Simulation summary

Hf5S3Se5Te2 in P3m1 (+1.5% biaxial strain in the (0001) plane) was studied in SCAN, where its DOS within ~0.4 eV of EF equals 0.199 states/eV per atom.
Pt6ZnGa in Cmmm was studied in HSE06, where its DOS within ~0.4 eV of EF equals 0.697 states/eV per atom and its maximum zone-centre vibrational frequency of the computational cell equals 193.7 cm-1.
Within PBEsol, Sr2Au3Ga in Pmm2 is found to have a DOS within ~0.4 eV of EF of 0.517 states/eV per atom.
Within r2SCAN, Sc2VPd3 in P2/m is found to have a DOS within ~0.4 eV of EF of 0.702 states/eV per atom, a spin polarization near the Fermi level of 20.16 %, a maximum zone-centre vibrational frequency of the computational cell of 246.8 cm-1 and a maximum spin magnetic moment on a single atom of 2.532 μB.
Within LDA, Bi2O2Te in I4/mmm is found to have a DOS within ~0.4 eV of EF of 0.083 states/eV per atom.
Within LDA, ZrRuSi in Pnma (remark: doubtful: the average over energy may be far from the value at the Fermi level itself, and can even change the other way) is found to have a DOS within ~0.4 eV of EF of 0.550 states/eV per atom.
Ti8NbVCo2 in I4/mmm was studied in PBEsol, where its DOS within ~0.4 eV of EF equals 1.550 states/eV per atom.
Within r2SCAN, Hf2GeAs3 in P-4m2 (remark: doubtful) is found to have a DOS within ~0.4 eV of EF of 0.343 states/eV per atom.
Au2InBi2Sb in P-4m2 was studied in OFR2, where its DOS within ~0.4 eV of EF equals 0.429 states/eV per atom.
ordered Al0.75Ga0.25Te in Pm-3m was studied in r2SCAN, where its DOS within ~0.4 eV of EF equals 0.340 states/eV per atom and its maximum zone-centre vibrational frequency of the computational cell equals 150.3 cm-1.
Sn7Ge6PbSi2 in Pm was studied in HISS, where its DOS within ~0.4 eV of EF equals 0.028 states/eV per atom and its E_mix (ref. Sn7Ge6Si3 and Sn7Ge6Pb3, both Pm) equals 16.66 meV/atom.
Within MS2, Cu2CdGeSe2Te2 in Fmm2 is found to have a DOS within ~0.4 eV of EF of 0.110 states/eV per atom.